Calculated properties

Q: What does r2SCAN+rVV10 give for SiMe2Cl2 adsorbed on α-cristobalite SiO2(101) with 2.4 OSiMe3 and 2.4 OH per nm² (non-dissociative adsorption, θ = 0.61 nm⁻²) (remark: not checked against measurements; one of several forms of this termination)?
A: The adsorption energy, defined as E(adsorbate/surface) − E(surface) − E(free adsorbate) is -0.42 eV.

Task: estimate the LAK on r2SCAN geometries result for an O atom (neighbours Zn at 1.91 Å (which has 4 O), Zn at 1.99 Å (3 O), In at 2.10 Å (6 O), Zn at 2.13 Å (5 O); 2.97 Å from the defect) at interstitial H (charge -1; as H on metal; nearest metals Zn at 1.6 Å, Zn at 1.7 Å, Ga at 2.8 Å, Zn at 3.3 Å and Ga at 3.3 Å) in amorphous phase of In-Ga-Zn-O with 2:1:2 cation stoichiometry (remark: such values missed their lab check; a learned potential made the glass; usually not the lowest form at this charge).
Answer: ¹⁷O quadrupole coupling constant (C_Q) -2.24 MHz and η (EFG) 0.59

Task: estimate the PBE0-D3(BJ)//ωB97X-D3(BJ) result for the gas-phase electron-impact dissociative ionization e + InHI$_2$ → InHI⁺ + I + 2e (remark: not checked against measurements).
Answer: thermodynamic threshold energy at 0 K 9.87 eV

Task: estimate the DD-RSH-CAM result for cerium at the zirconium position in tetragonal ZrO$_2$ (remark: the carriers may be the host's own; a charge may not be stable; not checked against measurements).
Answer: q$_{max}$ (stable charge states) 2 e

Task: estimate the DFT (r2SCAN) result for polar orthorhombic (Pca21) Hf$_{0.5}$Zr$_{0.5}$O$_2$ with Ba on 3.12% of the cation sites and compensating vacancies on 1.56% of the O sites (one Zr$_{16}$Hf$_{15}$BaO$_{63}$ quasi-random supercell as a single-domain (111) film, equibiaxial strain of +2%, Voigt axes set with 1 on the long axis and 3 on the polarization vector counted from the fluorite structure) (remark: not checked against measurements).
Answer: piezoelectric modulus e$_{33}$ -1.51 C/m², piezoelectric modulus e$_{31}$ -3.07 C/m², piezoelectric modulus e$_{32}$ -2.07 C/m², piezoelectric modulus e$_{15}$ -0.58 C/m² and piezoelectric modulus e$_{24}$ 0.51 C/m²

Task: estimate the ωB97M-V//PBE0-D3(BJ) result for the gas-phase reaction Ta(NtBu)(NEtMe)3 + H2O → Ta(NtBu)(NEtMe)2(OH) + HNEtMe (remark: not checked against measurements).
Answer: enthalpy change of the reaction at 298 K -49.6 kJ mol⁻¹, reaction Gibbs free energy at 298 K and 1 bar -62 kJ mol⁻¹, reaction Gibbs free energy at 500 K and 1 bar -73 kJ mol⁻¹ and reaction Gibbs free energy at 700 K and 1 bar -84 kJ mol⁻¹

Task: estimate the PBEsol ΔSCF on r2SCAN geometries result for gold at the hafnium position in baddeleyite-type HfO$_2$ (charge -3, atom: O with 3 Hf at 2.04 to 2.15 Å, 2.4 Å from the defect) (remark: such values missed their lab check).
Answer: O 1s binding energy shift with respect to the corresponding site in the pristine bulk -1.32 eV and O 1s BE shift referenced to the mean over O sites in the pristine host -1.08 eV

Q: What does PBE0-D3(BJ)//ωB97X-D3(BJ) give for the gas-phase dissociative ionization e⁻ + BCl2(NHMe) → BCl(NHMe)⁺ + Cl + 2 e⁻ (remark: not checked against measurements)?
A: The thermodynamic threshold energy at 0 K is 11.81 eV.

Q: What does HSE06 (relaxed in HSE06) give for low-density amorphous InGaZnO$_4$ (4.75 g/cm³) containing one interstitial O$_2$ molecule (relative to O$_2$ gas with E$_F$ at the conduction band minimum, for a void-adjacent site whose q = 0 configuration is triplet O$_2$ with neither O metal-bound) (remark: a learned potential made the glass; not checked against measurements, and a related check on crystals missed; without dispersion; one site in one model)?
A: The E$_f$ (q = -1) is -0.41 eV.

Q: What does r2SCAN+rVV10 give for a 3-atom Pd cluster on bare α-Al2O3(0001) (lowest heaped or upright form) (remark: the heaped form may be barely stable, or a saddle)?
A: The minimum intra-cluster Pd-Pd bond length is 2.47 Å, the shortest adsorbate–O(surface) distance is 2.10 Å, the cluster net charge from Bader analysis is -0.19 e, the cluster net spin magnetic moment from Hirshfeld analysis is 0.0 μB and the adhesion energy relative to the free cluster frozen in its supported geometry (positive = bound) is 2.80 eV.

Q: What does DFT (LDA) give for Zn and Si co-doped wurtzite GaN (25% and 25% of cation sites, respectively) (zero pressure, one Ga$_{24}$Zn$_{12}$Si$_{12}$N$_{48}$ SQS) (remark: not checked against measurements)?
A: The longitudinal bulk acoustic wave velocity along the c axis, open circuit is 8.56 km/s.

Task: estimate the B2GP-PLYP-D3(BJ)//ωB97X-D3(BJ) result for the gas-phase dissociation SiH2(NEtMe) → SiH2 + NEtMe (remark: not checked against measurements).
Answer: bond strength (BDE, 0 K) 3.02 eV

Task: estimate the transition-state theory on HSE06-D3(BJ)//r2SCAN+rVV10 result for the reaction Ge2H6 → GeH2(GeH3)* + H* (opening one of the surface's Si-Ge bonds) on H-terminated Si$_{0.5}$Ge$_{0.5}$(100)-(2×1) (one H per dimer atom) (supercell area 1.22 nm², p$_{gas}$ = 10 Pa) (remark: r2SCAN+rVV10 missed its lab check on sticking probabilities; one random arrangement of the alloy; with estimated vibrations).
Answer: Arrhenius activation energy for reaction from the adsorbed state (250 °C) 2.05 eV, log10(k/s⁻¹) from the adsorbed state at 250 °C -6.9, log10 of the backward rate constant (s⁻¹) at 250 °C -8.4 and log10 of the reaction probability at 250 °C -18.3

Task: estimate the LDA on rescaled PBEsol geometries result for the [11-2]-oriented open step edge on the (111) face of Co1 Si2 (CaF2 type, unreconstructed, intact Si-Co-Si terrace layer, step height 1 layer, vicinal plane (132), terrace width 7.5 Å, 3rd lowest-energy edge (PBEsol, midpoint μ), min. CN = 4 at Co, ΔN_Si = −1 per period vs. bulk + terraces) (remark: such dipoles came out smaller than the few measured ones).
Answer: step dipole per period along the edge (positive values lower the work function) 0.659 D

Q: What does r2SCAN on HSE06 geometries give for a hydrogen–hydrogen defect pair (H$_\text{i}$–H$_\text{i}$) in 4H-SiC (4H polytype, charge -1, spin 1/2, about C1 symmetry, nucleus: Si with 4 C at 1.89 to 1.90 Å and 1 H at 1.95 Å, 1.95 Å from the atom with the most spin) (remark: this charge is never the stable one; the isotropic part lacks core polarization)?
A: The ²⁹Si a$_{iso}$ is -30.0 MHz and the anisotropic ²⁹Si hyperfine constant b (A∥ = a + 2b) is 0.81 MHz.

Q: What does DFT (LDA) give for tetragonal (P42/nmc) HfO2 with Al on 12.5% of the cation sites and Ta on 12.5% of the cation sites (stress-free, one quasi-random Hf24Al4Ta4O64 cell) (remark: the same calculation in r2SCAN+rVV10 missed its lab check; the tetragonal cell is distorted, and is tetragonal only on average)?
A: The average clamped static dielectric constant is 24.8, the lowest principal low-frequency permittivity at constant strain, electronic plus ionic is 16.9, the middle principal static relative permittivity at fixed strain is 25.1 and the ε$_{max}$^S (static, largest principal value) is 32.4.